When P on Si's site at the stacking fault (4,1) on (0001) in SiC in P63mc (4H polytype, Zhdanov numbers counted towards the Si face, charge +1) is calculated with r2SCAN (VASP) (remark: not checked against measurements; uncertain by about 0.005 eV from the potential step across the fault), the segregation energy (on the site nearest the fault plane, negative if bound, from the bulk's cubic site, from the side of the polar fault on which the guest's energy is lower) is 0.101 eV and the segregation energy (on the lowest site near the fault, negative if bound, from the bulk's cubic site, from the side of the polar fault on which the guest's energy is lower) is -0.003 eV.
When substitutional Cd on the Pt site at the (111) intrinsic stacking fault in Pt in Fm-3m is calculated with PBEsol on r2SCAN geometries (remark: not checked against measurements), the segregation energy (on the site nearest the fault plane, negative if bound) is -0.111 eV.
We ran r2SCAN+rVV10 on rescaled rev-vdW-DF2 geometries on substitutional Cl on the Ti site 4.2 Å below the Si-terminated C49-TiSi2(021) surface (axes a < c < b, Cl relaxes off the site) (remark: the same calculation in rev-vdW-DF2 missed its lab check on pure metals; the real surface would probably be partly covered by its own adatoms; reference state: a host atom moved far off its site) and found that its segregation energy (from the like site 4.5 Å deep, negative if this site is favored) is 0.95 eV.
When Co on Ni's site at the antiphase boundary on (112) in NiAl in Pm-3m (with a shift of 1/2[11-1]) is calculated with r2SCAN meta-GGA (remark: not checked against measurements), the segregation energy (on the site nearest the fault plane, negative if bound) is 0.178 eV and the segregation energy (on the lowest site near the fault, negative if bound) is -0.013 eV.
We ran PBEsol on rescaled r2SCAN geometries (VASP) on substitutional Ga on the Ge site at the (111) intrinsic stacking fault in Ge in Fd-3m (charge state 0, with its electron or hole retained, as under heavy doping) (remark: not checked against measurements) and found that its segregation energy (on the site nearest the fault plane, negative if bound) is -0.026 eV.
When Ca solute atom at an Ir lattice site, coherent TB on (111), in Ir in Fm-3m is calculated with PBEsol on r2SCAN geometries (remark: not checked against measurements; the reference site may not be converged), the segregation energy (on the site nearest the fault plane, negative if bound) is -0.154 eV and the segregation energy (on the lowest site near the fault, negative if bound) is -0.145 eV.
When Si solute atom at an Re lattice site near the I2 SF on (0001) of Re in P6_3/mmc is calculated with RPBE on r2SCAN geometries (remark: not checked against measurements; the reference site may not be converged), the segregation energy (on the site nearest the fault plane, negative if bound) is 0.261 eV and the segregation energy (on the lowest site near the fault, negative if bound) is 0.004 eV.
When Os on W's site at the coherent twin boundary on (112) in W in Im-3m is calculated with RPBE on r2SCAN geometries (remark: not checked against measurements), the segregation energy (on the site nearest the fault plane, negative if bound) is -0.430 eV and the segregation energy (on the lowest site near the fault, negative if bound) is -0.520 eV.
We ran r2SCAN meta-GGA on H interstitial at the (0001) I2 stacking fault in GaN in P6_3mc (defect charge of +1) (remark: not checked against measurements) and found that its segregation energy (on the lowest site in the fault, negative if bound, from the side of the polar fault on which the guest's energy is lower) is 0.007 eV and its segregation energy (on the lowest site near the fault, negative if bound, from the side of the polar fault on which the guest's energy is lower) is -0.020 eV.
When Ge solute atom at an Ti lattice site near the I2 SF on (0001) of Ti in P6_3/mmc is calculated with PBEsol on r2SCAN geometries (remark: not checked against measurements), the segregation energy (on the site nearest the fault plane, negative if bound) is -0.313 eV.
We ran PBEsol on rescaled r2SCAN geometries (VASP) on substitutional Se on the N site at the (111) intrinsic stacking fault in AlN in F-43m (defect charge of +1) (remark: not checked against measurements; uncertain by about 0.02 eV from the potential step across the fault) and found that its segregation energy (on the site nearest the fault plane, negative if bound, from the side of the polar fault on which the guest's energy is lower) is 0.518 eV and its segregation energy (on the lowest site near the fault, negative if bound, from the side of the polar fault on which the guest's energy is lower) is -0.116 eV.
We ran r2SCAN meta-GGA on Sc replacing Ti at the peak of the γ-surface path for a 1/2[1-10] displacement on (110) in TiN in Fm-3m (remark: not checked against measurements) and found that its segregation energy (on the site nearest the fault plane, negative if bound) is 0.202 eV and its segregation energy (on the lowest site near the fault, negative if bound) is 0.042 eV.
We ran r2SCAN (VASP) on substitutional S on the As site at the (111) intrinsic stacking fault in GaAs in F-43m (defect charge of +1) (remark: not checked against measurements; uncertain by about 0.005 eV from the potential step across the fault) and found that its segregation energy (on the site nearest the fault plane, negative if bound, from the side of the polar fault on which the guest's energy is lower) is -0.019 eV.
When S in place of one Si atom in the top plane of the Si-terminated MnP-type RhSi(011) surface (axes b < a < c) is calculated with RPBE on rescaled rev-vdW-DF2 geometries (remark: the same calculation in rev-vdW-DF2 missed its lab check on pure metals; reference state: run without spin, though it may be magnetic), the segregation energy (from the like site 4.2 Å deep, negative if this site is favored) is -1.42 eV.
We ran BEEF-vdW on rescaled rev-vdW-DF2 geometries on F replacing one Ni atom in the topmost atomic layer of the Ni-terminated (100) surface of δ-Ni2Si (cell edges b₀ < a₀ < c₀, F sits off the site in the optimized structure) (remark: the same calculation in rev-vdW-DF2 missed its lab check on pure metals) and found that its segregation energy (from the like site 4.4 Å deep, negative if this site is favored) is -3.93 eV.
We ran r2SCAN (VASP) on substitutional Zr on the Al site at the (111) intrinsic stacking fault in Al in Fm-3m (remark: not checked against measurements; the reference site may not be converged) and found that its segregation energy (on the site nearest the fault plane, negative if bound) is -0.232 eV.